DFT results

Formula  Symmetry  System  Method  Remark  Result
subsurface F_i beneath Co/Si-terminated CoSi2(110)  -  weakest-bound of 8 F_ads per cell (9.9 nm⁻²) taken to its lowest-energy site with depth between 2.15 and 4.3 Å, the rest remaining F_ads  rev-vdW-DF2  the layer reconstructs the surface, and other reconstructions may be lower; a host atom moved far off its site  F vibrational frequency (lowest of three modes, frozen lattice) 171 cm⁻¹; frequency ν of the second stiffest of the three localized F modes with the host held fixed 308 cm⁻¹; highest of three vibrational eigenfrequencies with only the F atom free to move 385 cm⁻¹
In-Ga-O in the amorphous phase (In:Ga at. ratio 2:1)  -  O atom (bonded to 3 In and 1 Ga; to 2 In and 1 Ga without the defect; 2.65 Å from the defect) at an O vacancy holding one H (charge -1; as H on metal; the missing O was bonded to 1 In and 2 Ga; nearest metals In at 1.7 Å, Ga at 1.9 Å, Ga at 2.4 Å, In at 3.2 Å and Ga at 3.4 Å)  LAK on r²SCAN geometries  such values missed their lab check; a learned potential made the glass; it may ionize in a larger cell; metals trap two of the electrons, and in HSE06 such forms are almost never as stable as charge +1  ¹⁷O quadrupolar coupling constant C_Q 2.77 MHz
(101) face of α-cristobalite SiO2 hydroxylated with 4.9 single Si–OH per square nanometre  -  one impact of a neutral 50 eV Ar atom, normally incident, aimed 0.60 Å from H at height 0.1 Å and 1.31 Å from O at depth 0.3 Å, substrate temperature 0 K, depths relative to the highest substrate atom, negative above it  r²SCAN molecular dynamics  the total energy wasn't well conserved; one trajectory, not a mean  E_kin of the projectile at 28.9 fs 27.85 eV; E_kin of the projectile at 34.8 fs 24.53 eV; E_kin of the projectile at 53.6 fs 19.29 eV; E_kin of the projectile at 74.9 fs 5.38 eV; E_kin of the projectile at 167.1 fs 1.31 eV; E_kin of the projectile at 272 fs 0.09 eV
CH3OH* → CH2OH* + H* on Mo(110) precovered with 5.3 Cl/nm²  -  surface cell area 1.12 nm²  r²SCAN+rVV10//rev-vdW-DF2  not checked against measurements; the layer rearranges into a higher form than its reference, and a lower one may exist  reaction energy with each species adsorbed separately 0.00 eV
TaN  P-6m2  dissolved Sb, rich limits set by the pure elements or spontaneous vacancies, ignoring other compounds  optB86b-vdW on r²SCAN geometries  the same calculation in r2SCAN missed its lab check  equilibrium activation energy for diffusion by the Ta vacancy mechanism, relative to its most stable site (Ta-rich limit) 6.89 eV; activation energy for Ta-vacancy-mediated diffusion at equilibrium under N-rich conditions, referenced to the most stable site 4.22 eV
an N vacancy with added Cl near the interface of Si3N4 on the polar faces of Al0.25Ga0.75N  -  1.2 Å into the amorphous Si3N4 from interface 1, the metal face, (0001), of Al0.25Ga0.75N against Si3N4  HSE06  one site in one model; a metastable level; includes a wider rearrangement of the stack; this method missed its lab check  +1/0 CTL relative to the Al0.25Ga0.75N VBM 2.68 eV
HCOOH* → HCOO* + H* on Ru(0001) precovered with 11.8 F/nm²  -  surface cell area 1.02 nm²  RPBE//rev-vdW-DF2  not checked against measurements  reaction energy with each species adsorbed separately 1.51 eV
the reaction H2O* + O* → 2 OH* on Al/Rh-terminated RhAl(110) precovered with 6.9 Al(CH3) per nm²  -  1.01 nm² cell  optB88-vdW//rev-vdW-DF2  the same calculation in rev-vdW-DF2 missed its lab check on clean surfaces' barriers; the surface itself rearranges; the layer rearranges into a higher form than its reference, and a lower one may exist; it binds differently on the clean surface  TS energy shift, covered minus clean surface, gas-referenced 1.80 eV